First-principles data

## gas-phase bond fission of GeHFCl yielding GeHCl + F
r²SCAN-D4//ωB97X-D3(BJ) results
remark: not checked against measurements
bond dissociation energy at 0 K: 4.02 eV

## the gas-phase dissociation Mo(CO)4(N2) → Mo(CO)4 + N2
ωB97M-V//ωB97X-D3(BJ) results
remark: not checked against measurements
bond dissociation energy at 0 K: 0.75 eV

## gas-phase bond fission of SiHFBrI yielding SiHFI + Br
CCSD(T)//ωB97X-D3(BJ) results
remark: not checked against measurements
bond dissociation energy at 0 K: 3.97 eV

## the gas-phase dissociation SnF4(NHMe2) → SnF3(NHMe2) + F
B2GP-PLYP-D3(BJ)//ωB97X-D3(BJ) results
remark: not checked against measurements
bond dissociation energy at 0 K: 4.78 eV

## gas-phase dissociation SiCl2(NHMe2) → SiCl2 + HNMe2
PBE0-D3(BJ)//ωB97X-D3(BJ) results
remark: not checked against measurements
bond dissociation energy at 0 K: 1.25 eV

## gas-phase dissociation GeCl2(NCMe) → GeCl2 + MeCN, NCMe: acetonitrile
CCSD(T)//ωB97X-D3(BJ) results
remark: not checked against measurements
bond dissociation energy at 0 K: 0.45 eV

## the gas-phase dissociation InMe(SiMe3) → InMe + SiMe3
PBE0-D3(BJ)//ωB97X-D3(BJ) results
remark: not checked against measurements
bond dissociation energy at 0 K: 1.11 eV

## the gas-phase dissociation Ge(O)Me2 → Ge(O)Me + CH3
ωB97M-V//ωB97X-D3(BJ) results
remark: not checked against measurements
bond dissociation energy at 0 K: 2.86 eV

## the gas-phase dissociation Si(SiH3)F2 → Si(SiH3)F + F
B2GP-PLYP-D3(BJ)//ωB97X-D3(BJ) results
remark: not checked against measurements
bond dissociation energy at 0 K: 5.44 eV

## gas-phase dissociation ZrF3(NMe2) → ZrF2(NMe2) + F
r²SCAN-D4//ωB97X-D3(BJ) results
remark: not checked against measurements
bond dissociation energy at 0 K: 6.61 eV

## gas-phase dissociation Mo(allyl)(CO) → Mo(CO) + allyl
ωB97M-V//ωB97X-D3(BJ) results
remark: not checked against measurements; a ground state's spin is unsure
bond dissociation energy at 0 K: 2.94 eV

## YH2(OH)(g) dissociating to YH2(g) and OH(g)
B2GP-PLYP-D3(BJ)//ωB97X-D3(BJ) results
remark: not checked against measurements
bond dissociation energy at 0 K: 5.63 eV

## gas-phase dissociation BMe3(PH3) → BMe2(PH3) + CH3
PBE0-D3(BJ)//ωB97X-D3(BJ) results
remark: not checked against measurements
bond dissociation energy at 0 K: 3.38 eV

## the gas-phase dissociation 4-CF3C6H4NH2 → C7H6F2N (SMILES Nc1ccc([C](F)F)cc1) + F, parent molecule: 4-(trifluoromethyl)aniline
PBE0-D3(BJ)//ωB97X-D3(BJ) results
remark: not checked against measurements
bond dissociation energy at 0 K: 4.91 eV

## dissociation of gaseous CuO into Cu and O atoms
CCSD(T)//ωB97X-D3(BJ) results
remark: not checked against measurements
bond dissociation energy at 0 K: 2.84 eV

## gas-phase dissociation AlH2(OtBu) → AlH2 + OtBu
B2GP-PLYP-D3(BJ)//ωB97X-D3(BJ) results
remark: not checked against measurements
bond dissociation energy at 0 K: 5.06 eV

## the gas-phase dissociation MoO2ClBr → MoO2Br + Cl
B2GP-PLYP-D3(BJ)//ωB97X-D3(BJ) results
remark: not checked against measurements
bond dissociation energy at 0 K: 4.37 eV

## gas-phase bond fission of RuCl3(NH2) yielding RuCl2(NH2) + Cl
PBE0-D3(BJ)//ωB97X-D3(BJ) results
remark: not checked against measurements
bond dissociation energy at 0 K: 2.66 eV

## gas-phase bond fission of HN3 yielding N2H + N, parent molecule: hydrazoic acid
CCSD(T)//ωB97X-D3(BJ) results
remark: not checked against measurements
bond dissociation energy at 0 K: 4.27 eV

## the gas-phase dissociation MoI3 → MoI2 + I
CCSD(T)//ωB97X-D3(BJ) results
remark: not checked against measurements
bond dissociation energy at 0 K: 2.56 eV

## TiCl3(OH)(g) dissociating to TiCl3(g) and OH(g)
CCSD(T)//ωB97X-D3(BJ) results
remark: not checked against measurements; some of this molecule's thresholds have a large triples correction
bond dissociation energy at 0 K: 4.54 eV

## gas-phase dissociation ZrF4(PMe3) → ZrF4 + PMe3
B2GP-PLYP-D3(BJ)//ωB97X-D3(BJ) results
remark: not checked against measurements
bond dissociation energy at 0 K: 0.96 eV

## Nb(NH2)4(g) dissociating to Nb(NH2)3(g) and NH2(g)
B2GP-PLYP-D3(BJ)//ωB97X-D3(BJ) results
remark: not checked against measurements
bond dissociation energy at 0 K: 4.00 eV

## gas-phase dissociation In(allyl)Me2 → In(allyl)Me + CH3
B2GP-PLYP-D3(BJ)//ωB97X-D3(BJ) results
remark: not checked against measurements
bond dissociation energy at 0 K: 2.57 eV

## gas-phase dissociation GeEt3Cl → GeEt2Cl + C2H5
B2GP-PLYP-D3(BJ)//ωB97X-D3(BJ) results
remark: not checked against measurements
bond dissociation energy at 0 K: 3.23 eV

## (CF3)2CO(g) dissociating to CF3CO(g) and CF3(g), parent molecule: hexafluoroacetone
r²SCAN-D4//ωB97X-D3(BJ) results
remark: not checked against measurements
bond dissociation energy at 0 K: 3.22 eV

## gas-phase dissociation nPrOH → CH2CH2OH + CH3, parent molecule: 1-propanol
B2GP-PLYP-D3(BJ)//ωB97X-D3(BJ) results
remark: not checked against measurements
bond dissociation energy at 0 K: 3.70 eV

## gas-phase bond fission of VF4 yielding VF3 + F
PBE0-D3(BJ)//ωB97X-D3(BJ) results
remark: not checked against measurements; a structure keeps a stray imaginary mode
bond dissociation energy at 0 K: 4.55 eV

## gas-phase bond fission of TaFCl3 yielding TaFCl2 + Cl
CCSD(T)//ωB97X-D3(BJ) results
remark: not checked against measurements; a ground state's spin is unsure
bond dissociation energy at 0 K: 4.18 eV

## gas-phase dissociation GaMe2(NH3) → GaMe2 + NH3
ωB97M-V//ωB97X-D3(BJ) results
remark: not checked against measurements
bond dissociation energy at 0 K: 0.53 eV

## unimolecular gas-phase decomposition of W(PH3) to W + PH3
ωB97M-V//ωB97X-D3(BJ) results
remark: not checked against measurements; includes a large, rough spin-orbit shift; a ground state's spin is unsure; the neutral has a lower form
bond dissociation energy at 0 K: 0.97 eV

## gas-phase dissociation SiMe3(nPr) → SiMe2(nPr) + CH3
B2GP-PLYP-D3(BJ)//ωB97X-D3(BJ) results
remark: not checked against measurements
bond dissociation energy at 0 K: 3.87 eV